At the HSEsol level, a (100) thin film of Nb2In5 (about 10 Å thick, with Al for the outermost In) shows a N(E) within ~0.2 eV of EF of 0.507 states/eV per atom.

At the LDA level, a (100) thin film of MgMnGe (about 8 Å thick, with Zn for the outermost Mg) shows a N(E) within ~0.2 eV of EF of 0.660 states/eV per atom, a spin polarization around the Fermi energy of -22.56 % and a largest local spin magnetic moment μ_spin of 3.554 Bohr magnetons.

According to WC, a (110) slab of tetragonal ruthenium monoboride (I41md, no. 109) (9.0 Å film) has a N(E) within ~0.2 eV of EF of 0.765 states/eV per atom.

According to LDA, tetragonal ScV2 (I4/mmm, no. 139) has a N(E) within ~0.2 eV of EF of 0.978 states/eV per atom and an avg. Fermi velocity vF of 2.712 10⁵ m/s.

According to GGA-PBEsol, a (010) slab of orthorhombic Ba2SnGe (Amm2, no. 38) (7.7 Å film) has a N(E) within ~0.2 eV of EF of 1.028 states/eV per atom.

At the GGA-PBEsol level, a (010) slab of orthorhombic Sr2CaGa2Ge2 (Immm, no. 71) (6.9 Å film) (remark: doubtful) shows a N(E) within ~0.2 eV of EF of 0.573 states/eV per atom.

According to r²SCAN, the (10-11) surface of Hf3N2 (R-3c) (9.1 Å film) has a N(E) within ~0.2 eV of EF of 0.493 states/eV per atom.

According to HSE06, a (110) slab of tetragonal ScPt2Zn (P4/mmm, no. 123) (7.0 Å film) has a N(E) within ~0.2 eV of EF of 0.268 states/eV per atom.

According to HSE06, the (11-20) surface of Cr4AlGeC2 (P-6m2) (5.7 Å film) has a N(E) within ~0.2 eV of EF of 0.193 states/eV per atom, a spin polarization around the Fermi energy of -6.70 % and a largest local spin magnetic moment μ_spin of 2.851 Bohr magnetons.

At the HSE06 level, tetragonal Y3Ag2In (P4/mmm, no. 123) shows a N(E) within ~0.2 eV of EF of 0.542 states/eV per atom.

At the r²SCAN level, a (100) slab of tetragonal VNi2Ga (I4/mmm, no. 139) (3.9 Å film) shows a N(E) within ~0.2 eV of EF of 0.749 states/eV per atom.

According to GGA-PBEsol, a (11-20) slab of rhombohedral Mg2BiN (R-3m, no. 166) (4.9 Å film) (remark: doubtful) has a N(E) within ~0.2 eV of EF of 0.328 states/eV per atom.